First-principles data

With LDA, we obtain for the Zr-Au-In compound ZrAuIn₂ (space group P4/mmm, tetragonal) a calculated band gap of 0.0 eV.
Calculations on Ba₂AgCuTe₂F₂ (space group P4̄m2, tetragonal) with M06-2X yield a calculated band gap of 5.1 eV.